transition-state theory on r²SCAN+rVV10 (no better than guessing on published processes) gives the initial uptake of ZrCl4 after the inhibitor butanethiol (100 Pa; a layer with a one-molecule gap in each cell wherever it stays) on bare TiN(100) against amorphous SiO2 terminated by 4.1 OH per nm² (P_prec = 10 Pa) (remark: this method missed its lab check on sticking probabilities; first steps on ideal surfaces, not a film's selectivity; one patch of a glass that a learned potential made; the slab has a lower form; this approach missed its lab check on selectivity; uptake on TiN(100) is rough) a log₁₀ of the uptake-rate ratio of TiN(100) to SiO2 at 150 °C of -14.3, a log₁₀ of the uptake-rate ratio of TiN(100) to SiO2 at 250 °C of -12.5 and a log₁₀ of the uptake-rate ratio of TiN(100) to SiO2 at 350 °C of -11.3.